At the PBEsol ΔSCF on r2SCAN+rVV10 geometries level, a Cl atom (in Cl3Ti; bonded to Ti, and to Hf of the surface) of reacted TiCl4 (split into Cl3Ti (on Hf and O) and Cl (on Hf)) on bare monoclinic HfO2(001) (coverage 0.95 per nm²) (remark: not checked against measurements; the surface is metastable, as it has a lower form; other products may be lower) shows a ΔBE(Cl 2p3/2) vs. Cl bonded to Ti in TiCl₄(g) of -1.45 eV.

According to PBEsol, the band of the Si-N stretch of NH2 bonded to Si (mixed with the motion of the slab's own bonds; one mode per cell) at the reacting site before the step N-MoF5* + N2H4 → N-MoF4(NHNH2)* + HF (earlier: MoF6 binds at N-H and loses F as HF; one surface proton had also moved) on β-Si₃N₄(0001) with 6.0 NH₂/nm² and 6.0 NH/nm² (supercell cross-section 1.5 nm²) (remark: not checked against measurements; less sure, as it couples to atoms that were held) has an IR intensity per cell with the field normal to the surface of 12 km/mol.

According to r2SCAN+rVV10, Pca2₁ ZrO₂ with 6.25% Ce on the cation sites ((111) film, +3% biaxial strain, one Zr₃₀Ce₂O₆₄ SQS) has an effective CN of Ce of 6.6, a mean bond length around Ce of 2.278 angstrom, an effective CN of Zr of 6.4, a mean bond length around Zr of 2.153 angstrom, an effective CN of O of 3.2 and a mean bond length around O of 2.160 angstrom.

At the RPBE//rev-vdW-DF2 level, the surface reaction CH₃CH* + O* ⟶ CH₃C* + OH* on the Mo(111) slab shows an activation energy Ea (reference: reactants adsorbed separately) of 0.82 eV.

At the ωB97M-V/C-PCM//B3LYP-D4 level, the H₃O⁺-promoted hydrolysis of the Si–N bond of the Si3N4 model cluster Si(NH₂)(OH)₂-NH₂ in water (3 additional explicit water molecules, 1 M etchant, associative mechanism) (remark: this method missed its lab check; the change with temperature is unreliable; ωB97M-V's Si-N barriers are far below those from measured etch rates) shows a common logarithm of the transition-state theory (TST) rate per bond per second in 1 molar etchant at 80 °C of 8.9 and a common logarithm of the transition-state theory (TST) rate per bond per second in 1 molar etchant at 160 °C of 9.5.

According to r2SCAN + one-dimensional multiphonon theory with HSE06 coupling, indium-site tungsten adjacent to interstitial hydrogen (W_{In}–Hᵢ) in InGaZnO₄ (#10) (ordered cation arrangement, at the In site with 6 O nearest neighbours, mean distance 2.19 Å, net magnetization 1 μB in charge state +3 and 2 μB in charge state +2) (remark: the pair isn't bound at some charges; from an extrapolated curve; other routes probably dominate; such values missed their lab check badly, and real capture can be far faster) has an electron capture cross-section σn at 300 K via direct multiphonon emission, defect charge q = +3 before capture of 3.4e-17 cm².

According to PBEsol + dilute-defect thermodynamics with r2SCAN vibrations, interstitial palladium (Pdᵢ) in Pd₂Si (#189) (interstitial void site, not a split interstitial, lowest-energy configuration found) (remark: not checked against measurements; the vibrations may not be converged with the k-points; the crystal distorts easily, so it may depend on the cell; may be far off, as the crystal is nearly unstable) has a base-10 logarithm of the equilibrium number of defects per lattice site at 400 °C in the stoichiometric compound of -9.4, a log₁₀ of the thermal-equilibrium defect concentration per lattice site at 400 °C for an 0.2 at.% Pd excess of -5.8 and a log₁₀ of the thermal-equilibrium defect concentration per lattice site at 400 °C for an 0.2 at.% Si excess of -13.2.

At the r2SCAN+rVV10 level, Zn-doped wurtzite Al₀.₇₅Sc₀.₂₅N with 18.8% cation substitution and compensating N vacancies on 6.25% of N sites (cell and ions relaxed to zero stress, one Al₂₇Sc₁₂Zn₉N₄₅ SQS cell, single ferroelectric domain) (remark: not checked against measurements) shows a piezoelectric modulus e33 of 2.19 C/m², a piezoelectric modulus e31 of -0.53 C/m², a piezoelectric modulus e15 of -0.21 C/m² and an effective e31 of a clamped film of -1.84 C/m².

At the binary-encounter-Bethe (BEB) theory on Hartree-Fock orbitals with an ωB97M-V threshold level, gaseous TaF5(CO) (name: carbonylpentafluorotantalum) (remark: not checked against measurements; its ionization threshold is unsure; Hartree-Fock's electronic state may differ from DFT's) shows a maximum of the total ionization cross section σ_ion(E) for electron collisions of 10.1 Å² and an electron impact energy at maximum σ_ion of 122 eV.

According to LAK on r2SCAN geometries, an In atom (bonded to 5 O and 1 H; to 6 O without the defect; 2.13 Å from the defect) at an O vacancy holding one H (charge -1; as H on metal; the missing O was bonded to 2 In and 2 Zn; nearest metals Zn at 2.0 Å, In at 2.1 Å, In at 2.3 Å, Zn at 2.4 Å and Ga at 2.7 Å) in amorphous In-Ga-Zn oxide (In:Ga:Zn = 2:1:2) (remark: such values missed their lab check, which had only other elements; a learned potential made the glass; it may ionize in a larger cell; metals trap two of the electrons, and in HSE06 such forms are almost never as stable as charge +1) has a ¹¹⁵In quadrupole coupling C_Q (eQV_zz/h) of 138 MHz.

According to RPBE//r2SCAN+rVV10, the removal of one surface atom as NH3(g) on AlN(10-10), with one F on each top Al and one H on each top N, after adsorbing 4.3 HF per nm² (0.93 nm^2 surface supercell) (remark: not checked against measurements; a rebuilt layer, which a real surface needn't reach; an upper bound) has a lowest removal energy found among the sites, with any ligands supplied by the surface of 1.20 eV.

At the ωB97M-V/SMD//B3LYP-D4 level, the second transition state in the aqueous cleavage of the Si-N bond of SiF3-N(SiH3)2 (a cluster model of silicon nitride) by water (helped by F⁻) (3 further explicit waters, etchant at 1 mol/L, associative path; at this point: Si-O forms) shows a WBI(Si–N_leaving) of 0.69, a partial charge on the central Si from IAO population analysis of 1.97 e, a leaving N atom charge (IAO) of -1.34 e and a forming-bond Si–O Wiberg index of 0.09.

According to r2SCAN + Boltzmann transport with a constant mean free path, Zr₄Al₃ (#191) (structure optimized with r2SCAN) (remark: not checked against measurements) has a transverse Lorentz-force magnetoresistance Δρ/ρ (mean over three axes, B × MFP = 100 T nm) of 1.9 %, a transverse Lorentz-force magnetoresistance Δρ/ρ (mean over three axes, B × MFP = 1000 T nm) of 61 %, a three-axis-averaged longitudinal orbital magnetoresistance at Bλ = 100 T·nm of 0.60 % and a three-axis-averaged longitudinal orbital magnetoresistance at Bλ = 1000 T·nm of 13 %.

At the RPBE//rev-vdW-DF2 level, the reaction Ru(chd)(CO)3* + O* → Ru(cyclo[CH2CHCHCHCHCH])(CO)3* + OH* on Ru(0001) precovered with 5.0 O per nm² (1.59 nm² cell, chd: 1,3-cyclohexadiene) shows an activation energy Ea (reference: reactants adsorbed separately) of 1.34 eV.

According to RPBE, a regular Ge-O bond near the interface of GeO2 on Ge(001) (1.4 Å into the amorphous GeO2 from interface 1, total charge 0, reaction: Ge-O + HF → Ge-F + H-O) (remark: one path at one site in one model; may include a change elsewhere in the stack; the bonds that change differ from those named; the reactants have a lower arrangement; not checked against measurements) has a relative energy of the initial state (zero: separated neutral site and HF gas molecule) of 0.21 eV.

According to r2SCAN+rVV10, the reaction MoO2Cl2 → MoO2Cl* + Cl* at a full inhibitor layer of trimethoxy(propyl)silane (bound by Si(nPr)(OMe)3 → SiC5H13O2* + CH3O*; 1.3 per nm²), less one molecule per cell, on clean C54-TiSi₂(001) (simulation cell cross-section 1.57 nm²) (remark: not checked against measurements; other bonds change too; the inhibitors move aside, over an unknown barrier; the slab has a lower form) has a reaction energy from the separated reactants to the adsorbed products of -6.21 eV.